Simulation summary

cubic BaSnO3 (barium stannate) in Pm-3m, mode I cleavage on (110), cubic perovskite, one atomic plane's atoms partitioned between the two cleaved sides, outermost O on each side; r2SCAN (remark: this cut was chosen for its relaxed work, and a flat one may break fewer bonds; on a k-mesh that may miss the band edges); computed energy gap Eg after rigid separation to a large distance 0.40 eV
InP (indium phosphide) in F-43m, ordered substitutional alloy with Si occupying 1/8 of the In sites, charge-neutral In7SiP8 cell with F-43m symmetry, under [111] uniaxial tensile stress, remaining stresses zero; HSE06 on r²SCAN geometries (remark: on a coarse k-mesh that may miss the band edges); band gap at the r2SCAN peak stress (highest occupied to lowest unoccupied level, zero if the solute adds carriers) 0.00 eV